DFT results

formula & system & functional & remark & core-level O 1s binding energy (from the vacuum level of the adsorbate-free surface, calibrated to one measured line) [eV] & core-level O 1s binding-energy shift (relative to the substrate's own line) [eV] \\
\hline
dried amorphous SiO$_2$ surface with strained, exposed Si and a free OH density of 1.4 nm⁻² & surface O atom (bonded to H and Si; donating an H bond to O; 2.5 Å below the adsorbate-free surface's top heavy atom) beside reacted EtCOOH (split into C3H5O2 (on Si) and H (on O)), adsorbate coverage of 0.69 per nm² & PBEsol ΔSCF on r²SCAN+rVV10 geometries & its lab check passed, but had no case like this; one small patch, and a learned potential made the glass; the surface is metastable, as it has a lower form; other products may be lower & 537.77 & -0.40 \\
Al$_2$O$_3$ (amorphous, 7.2 surface OH per nm²) & O atom (bonded to W) of intact adsorbed WOCl4, adsorbate coverage of 0.90 per nm² & PBEsol ΔSCF on r²SCAN+rVV10 geometries & its lab check passed, but had no case like this; one small patch, and a learned potential made the glass; the surface is metastable, as it has a lower form; a bond of the surface opens; less sure, as electrons probably drifted into a level that the hole pulls down & 536.53 & 0.49 \\
HfO$_2$ (amorphous, 6.7 surface OH per nm²) & surface O atom (bonded to H and Hf, and to Hf of the adsorbate; donating an H bond to O; level with the adsorbate-free surface's top heavy atom) beside intact adsorbed Hf(NMe2)4, adsorbate coverage of 0.84 per nm² & PBEsol ΔSCF on r²SCAN+rVV10 geometries & its lab check passed, but had no case like this; one small patch, and a learned potential made the glass; at best metastable, as a reacted form is lower; a bond of the surface opens & 535.46 & 0.94 \\